tetragonal Co₂SiZn (P4/mmm, no. 123)
functional: PBEsol+DMFT at 600 K with a fixed double counting, paramagnetic
paramagnet's gap by DMFT: 0.0 eV
mass enhancement by DMFT: 1.48
electronic heat capacity coefficient γ by DMFT, per formula unit: 8.1 mJ/(mol K²)
largest instantaneous local moment along one axis by DMFT: 1.32 μB
paramagnet's largest lasting local moment along one axis by DMFT: 0.17 μB